DFT results

trigonal Hf$_{4}$CN$_{3}$ (P-3m1)
functional: r2SCAN+SOC
DOS within ~0.2 eV of E$_{F}$: 0.229 states/eV per atom

NiAuSn6 (R-3), (10-10) surface, 5.5 Å film
functional: HSE06 hybrid DFT
remark: doubtful
DOS within ~0.2 eV of E$_{F}$: 0.392 states/eV per atom

monoclinic VNbO$_{4}$ (C2/m), (001) slab, 6.2 Å thick film
functional: GAM
DOS within ~0.2 eV of E$_{F}$: 0.512 states/eV per atom
spin polarisation of the electronic states near the Fermi level: 100 %
largest atomic spin magnetic moment: 1.924 Bohr magnetons

tetragonal ScZrN$_{2}$ (P4/mmm), (110) slab, 4.5 Å thick film
functional: r2SCAN meta-GGA
DOS within ~0.2 eV of E$_{F}$: 0.352 states/eV per atom

Pt5Cu (C2/m), (110) surface, 10.7 Å film
functional: r2SCAN meta-GGA
DOS within ~0.2 eV of E$_{F}$: 1.186 states/eV per atom

orthorhombic Au$_{2}$Zn$_{2}$Al (Cmc2$_{1}$)
functional: optB88-vdW
DOS within ~0.2 eV of E$_{F}$: 0.209 states/eV per atom

L10 VIr (P4/mmm), (101) slab, 13.1 Å thick film
functional: MS-PBEl
DOS within ~0.2 eV of E$_{F}$: 0.803 states/eV per atom

orthorhombic ScNiP (Pnma), (001) slab, 10.5 Å thick film
functional: TASK
DOS within ~0.2 eV of E$_{F}$: 0.506 states/eV per atom

CoAlF6 (R-3)
functional: r2SCAN meta-GGA
DOS within ~0.2 eV of E$_{F}$: 0.649 states/eV per atom
spin polarisation of the electronic states near the Fermi level: -100 %
largest atomic spin magnetic moment: 3.229 Bohr magnetons

monoclinic CoCrP$_{2}$ (P2$_{1}$/m), (010) slab, 6.1 Å thick film
functional: r2SCAN meta-GGA
DOS within ~0.2 eV of E$_{F}$: 0.527 states/eV per atom
spin polarisation of the electronic states near the Fermi level: -9.25 %
largest atomic spin magnetic moment: 2.319 Bohr magnetons

tetragonal HfZr$_{3}$CN$_{3}$ (P4mm), (110) slab, 6.9 Å thick film
functional: HSE06 hybrid DFT
DOS within ~0.2 eV of E$_{F}$: 0.182 states/eV per atom

NbVC (C2/m), (010) surface, 9.0 Å film
functional: DFT (PBEsol)
DOS within ~0.2 eV of E$_{F}$: 0.683 states/eV per atom

trigonal ScPd$_{2}$In$_{2}$ (P-3m1), (0001) slab, 16.4 Å thick film
functional: MS-PBEl
DOS within ~0.2 eV of E$_{F}$: 0.367 states/eV per atom

tetragonal HfGaAl (P4/nmm), (100) slab, 3.8 Å thick film
functional: DFT-LDA
remark: doubtful
DOS within ~0.2 eV of E$_{F}$: 0.961 states/eV per atom

tetragonal PtAg (P4/nmm), (110) slab, 7.9 Å thick film
functional: HSE06 hybrid DFT
remark: doubtful
DOS within ~0.2 eV of E$_{F}$: 0.313 states/eV per atom

TaCu5 (P4/mmm), (101) surface, 5.2 Å film
functional: r2SCAN+SOC
DOS within ~0.2 eV of E$_{F}$: 0.687 states/eV per atom